Calculated properties

GaIn3STe3 [Cm], neutral Ga on the S site (GaS), 32-atom supercell by hybrid DFT (HSE06) => theoretical gap between filled and empty levels 0.000 eV
SSc2Se [P63/mmc], P at the Se position (PSe), substitution level 1/8 by r2SCAN+rVV10+SOC => substitution energy 0.37 eV
OPb2Zr6 [P4/mnc], neutral missing Zr atom (VZr) (site 1 of 2), supercell size: 36 atoms, reference: pure elements by r2SCAN+rVV10 => defect formation energy 1.54 eV
C8MoNb2Ta5 [C2/m] by r2SCAN+D3(BJ) => density of states within about 0.4 eV of the Fermi level 0.317 states/eV per atom
FeIrRuSi [F-43m] by hybrid DFT (HSE06) => density of states within about 0.2 eV of the Fermi level 0.361 states/eV per atom, spin polarisation near the Fermi level -34.21 %, largest spin moment on one atom 3.603 μB
MoNb2Se10Ta2 [R3m], neutral missing Ta atom (VTa) (site 2 of 2), 45-atom supercell by HSE06+D3(BJ) => density of states within about 0.4 eV of the Fermi level 0.464 states/eV per atom
BaBr2HgO2Pb [Cm] by MACE-MPA-0+D3(BJ) (machine-learned potential) => energy of formation -1.68 eV/atom
K4Pd2H6BrCl [Imm2] by HSE03 (remark: doubtful: it includes the strain energy of another functional's geometry) => energy of mixing from K2PdH3Cl and K2PdH3Br in the Amm2 structure 0.957 meV/atom
Hf3Zr5N8 [R-3m], C substituting for N (next to 3 Hf and 3 Zr), 1 in 16 by DFT (r2SCAN) => lattice constant a 6.456 Å, lattice constant c 15.89 Å, mean distance from the doped site to its 6 nearest neighbours 2.266 Å, change in volume per atom 0.497 %
Cl3InMg [Pm-3m], Br at the Cl position (BrCl), substitution level 1/24 by DFT (LDA) (remark: doubtful: it includes the strain energy of another functional's geometry) => substitution energy 0.43 eV
(100) BaGaZn3 surface [I4mm], 4.5 Å thick film by PET-MAD-S 1.6 (machine-learned potential) => surface energy 0.81 J/m2
Ba, film with its surfaces parallel to the (0001) planes, t ≈ 14 Å, outermost Ba atoms replaced with Ca by DFT (r2SCAN) => work function 2.55 eV
AgBa2O3 [Immm] by r2SCAN+SOC => density of states within about 0.4 eV of the Fermi level 0.115 states/eV per atom
Hg6S5Se [Cm] by DFT (r2SCAN) => lattice constant a 7.317 Å, lattice constant b 4.229 Å, lattice constant c 20.90 Å, density 7.461 g/cm³, mean distance to the nearest neighbour 2.576 Å, mean distance from Hg to its 4 nearest neighbours 2.591 Å
Bi2KNa2Rb3 [P3m1] by hybrid DFT (HSE06) => theoretical widest gap near the Fermi level 0.392 eV, theoretical gap between filled and empty levels 0.392 eV
Al2O7Rb2Sb2 [P-3m1] by DFT (r2SCAN) => volume 18.1 Å³/atom
(001) V2W5 surface [C2/m], 6.9 Å thick film by HISS => work function 3.93 eV
(010) BGa4NP4 surface [Cm], 7.2 Å thick film by hybrid DFT (HSE06) => theoretical smallest direct gap 1.894 eV
Fe2MnNi5Pt2 [C2/m], neutral missing Pt atom (VPt), 30-atom supercell by DFT-PBEsol => density of states within about 0.4 eV of the Fermi level 0.963 states/eV per atom, spin polarisation near the Fermi level -32.08 %, net spin moment of the cell 38.8 μB, largest spin moment on one atom 3.304 μB
SnSi6C [Cm], (010) surface, 5.5 Å film by DFT-PBEsol => ionization energy 4.94 eV
YRhH6 [R-3m], Ba substituting for Y, 1 in 4 by DFT-PBEsol => substitution energy 2.23 eV
(100) GeLaNi surface [P4/nmm], 6.3 Å thick film by DFT (r2SCAN) => mean distance to the nearest neighbour 2.552 Å, distance between the film's outermost nuclei 4.535 Å, shortest distance between two atoms 2.384 Å
(101) rutile O2Sn surface [P42/mnm], 8.0 Å thick film by hybrid DFT (HSE06) => surface energy 1.64 J/m2
C3Cr2NTi2 [R-3m] by DFT-PBEsol => energy of formation -0.69 eV/atom
TeTi [P4/nmm], two-dimensional crystal, 4-layer slab by DFT (r2SCAN) => density of states within about 0.2 eV of the Fermi level 0.684 states/eV per atom
(10-10) AgScSe2 surface [P-3m1], 6.7 Å thick film by DFT (r2SCAN) => surface energy 0.56 J/m2
Li2PbO3 [C2/c], (010) surface, 9.3 Å film by DFT (LDA) => ionization energy 5.64 eV
Al2As3Ga2P [Cm], neutral missing As atom (VAs) (site 4 of 4), 32-atom supercell by r2SCAN+D3(BJ)-ATM (remark: doubtful) => theoretical widest gap near the Fermi level 0.535 eV
BrCl3Ta [Immm], neutral missing Br atom (VBr), 30-atom supercell by vdW-DF-C09 => net spin moment of the cell 1 μB, largest spin moment on one atom 0.397 μB
PtAg3, (010) film, about 8 Å thick ({110} on the underlying cubic axes), with Cd for the outermost Ag by DFT (LDA) => theoretical band gap 0.00 eV
Ti2PS2 [R-3m] by rVV10 => lowest optical phonon at the zone centre (negative if imaginary) 110.8 cm⁻¹
CoNb5RhV [Pmm2] by DFT-PBEsol => theoretical band gap 0.00 eV